DFT results

DD-RSH-CAM gives interstitial Ti in PbTiO3 in C2/c (remark: further charges may be stable) a (4+/3+) charge transition level above the VBM of 2.21 eV, a (4+/3+) charge transition level below the CBM of 2.54 eV, a (3+/2+) charge transition level above the VBM of 3.51 eV, a (3+/2+) charge transition level below the CBM of 1.23 eV, a (2+/0) charge transition level above the VBM of 3.83 eV and a (2+/0) charge transition level below the CBM of 0.92 eV.